First-principles data

Compound  Symmetry  System  Theory  Remark  Result
SrPdSn3  I4mm  neutral Sn-on-Pd antisite, 25-atom cell, from the pure elements  DFT (r2SCAN)  -  formation energy E$_{f}$ 2.5 eV
cubic IrRhIn$_{2}$(110) slab  Fm-3m  4.5 Å film  r²SCAN+SOC  -  workfunction 4.6 eV
rhombohedral SrIr$_{2}$CuGa$_{4}$(11-20) slab  R-3m  10.6 Å film  hybrid DFT (HSE06)  doubtful: it includes the strain energy of another functional's geometry  γ$_{surf}$ 1.0 J m⁻²
rhombohedral La$_{8}$P$_{3}$NTe$_{4}$  R-3m  neutral native Te interstitial (Te$_\text{i}$), 32-atom cell, from the pure elements  DFT (r2SCAN)  -  formation energy E$_{f}$ -1.5 eV
PtAu$_{3}$  -  slab cut parallel to the (11-20) plane, about 7 Å thick ({110} on the underlying cubic axes), with Ni for the outermost Au  hybrid DFT (HSE06)  -  net magnetic moment μ 0.3 Bohr magnetons per atom
tetragonal germanium disulfide  P4$_{2}$/nmc  Se-on-Ge substitution (Se$_\text{Ge}$), 1 in 8  DFT-LDA  doubtful: it includes the strain energy of another functional's geometry  energy of substitution 2.2 eV
orthorhombic bismuth cobaltite(001) slab  Pnma  10.6 Å film  hybrid DFT (HSE06)  -  E$_{vac}$ − E$_{CBM}$ 3.4 eV
orthorhombic ordered Al$_{0.5}$In$_{0.5}$N  Cmmm  -  vdW-DF-cx  -  incompressibility 143 GPa
BaO2  Cmce  S substituting for O (site 1 of 2), 1 in 16  DD-RSH-CAM  -  computed largest eigenvalue gap in the neighborhood of the Fermi level 5.724 eV; computed E$_{gap}$ (HOMO-LUMO) 5.724 eV
trigonal Co$_{2}$AlSi$_{2}$  P-3m1  Zr-on-Al substitution (Zr$_\text{Al}$), 1 in 9  DFT-LDA  doubtful: it includes the strain energy of another functional's geometry  energy of substitution 1.0 eV
orthorhombic Pd$_{6}$Au$_{5}$Al  Immm  neutral vacant Au site (Va$_\text{Au}$) (site 2 of 3), 24-atom cell  DFT-LDA  -  density of states N(E) averaged over approximately E$_{F}$ ± 0.4 eV 0.530 states/eV per atom
Ca5Ge3  I4/mcm  neutral Ca vacancy (5-fold site), 32-atom cell, Ge-rich  PET-OMat-S (machine-learned potential)  -  formation energy E$_{f}$ 1.2 eV
orthorhombic MgVO$_{3}$  Cmcm  Ru-on-vanadium substitution (Ru$_\text{V}$), 1 in 6  DFT (r2SCAN)  -  total magnetization of the cell 7 μB; highest spin moment of any atom 1.067 μB
monoclinic ordered AgIn$_{0.5}$Ga$_{0.5}$SeTe(100) slab  C2  15.6 Å film  hybrid DFT (HSE06)  -  computed lowest direct band-gap energy E$_{dir}$ 0.941 eV
hexagonal Zr$_{2}$ZnN  P6$_{3}$/mmc  neutral vacant N site (Va$_\text{N}$), 32-atom cell  DFT (PBEsol)  -  density of states N(E) averaged over approximately E$_{F}$ ± 0.4 eV 0.584 states/eV per atom
alpha-ZrNCl  Pmmn  -  rVV10  doubtful  CBM effective mass 0.54 m_0
tetragonal Ir$_{3}$PtAl$_{4}$  P4/mmm  neutral vacant Ir site (Va$_\text{Ir}$) (next to 8 Al, 5 Ir and 1 Pt), 32-atom cell, from the pure elements  DFT (PBEsol)  -  formation energy E$_{f}$ 1.9 eV
LaY4P5  Immm  (100) surface, 8.0 Å film  optB88-vdW  -  density of states N(E) averaged over approximately E$_{F}$ ± 0.2 eV 0.123 states/eV per atom
hexagonal Ba$_{2}$Al  P-62m  Sn-on-Al substitution (Sn$_\text{Al}$) (3-fold site), 16.7% Sn  DFT (r2SCAN)  -  density of states N(E) averaged over approximately E$_{F}$ ± 0.4 eV 1.091 states/eV per atom
monoclinic ordered Na$_{0.5}$Li$_{0.5}$Ta$_{0.75}$Nb$_{0.25}$Te$_{2}$  Cm  -  DFT (PBEsol)  doubtful  hole effective mass (harmonic mean over directions) 0.927 m_0
tetragonal LiAgAl$_{2}$S$_{4}$  I-42m  neutral vacant S site (Va$_\text{S}$), 40-atom cell, from the pure elements  AM05  doubtful: it includes the strain energy of another functional's geometry  formation energy E$_{f}$ 3.1 eV
tetragonal ScRhGa$_{5}$  P4/mmm  Pd-on-Rh substitution (Pd$_\text{Rh}$), 1 in 4  DFT (PBEsol)  -  density of states N(E) averaged over approximately E$_{F}$ ± 0.4 eV 0.304 states/eV per atom
Ba2Ti2Fe2As4O  Fmmm  -  DFT (PBEsol)  -  density of states N(E) averaged over approximately E$_{F}$ ± 0.4 eV 0.664 states/eV per atom
monoclinic Cu$_{3}$AgBi$_{2}$O$_{6}$  P2$_{1}$/c  -  AM05  -  density of states N(E) averaged over approximately E$_{F}$ ± 0.4 eV 0.424 states/eV per atom
rhombohedral MgAg$_{3}$Ga$_{3}$(0001) slab  R-3  10.4 Å film  DFT (r2SCAN)  -  workfunction 4.5 eV
orthorhombic MgZr$_{3}$N  Cmcm  neutral vacant Zr site (Va$_\text{Zr}$) (15-fold site), 30-atom cell, from the pure elements  hybrid DFT (HSE06)  doubtful: it includes the strain energy of another functional's geometry  formation energy E$_{f}$ 3.7 eV
monoclinic FeNiSe$_{4}$(001) slab  P2$_{1}$/c  11.5 Å film  MACE-MPA-0 (machine-learned potential)  -  γ$_{surf}$ 0.4 J m⁻²
rhombohedral LaNiCu$_{2}$(11-20) slab  R3m  8.2 Å film  optB86b-vdW  doubtful: it includes the strain energy of another functional's geometry  γ$_{surf}$ 1.5 J m⁻²
monoclinic ordered Mo$_{0.5}$W$_{1.5}$Sb$_{3}$  Cm  -  SOGGA  -  cell volume per atom 21 Å³ per atom
orthorhombic CaVCrB$_{6}$  Imm2  -  DFT (r2SCAN)  -  mean interatomic distance between vanadium and its 10 nearest neighbouring atoms 2.207 angstrom
rhombohedral Ba$_{3}$Si$_{2}$GeO$_{9}$  R-3m  -  hybrid DFT (HSE06)  -  cell volume per atom 12 Å³ per atom
orthorhombic IrPTe(010) slab  Pca2$_{1}$  6.1 Å film  GW (G0W0 from r²SCAN)  -  computed lowest direct band-gap energy E$_{dir}$ 1.715 eV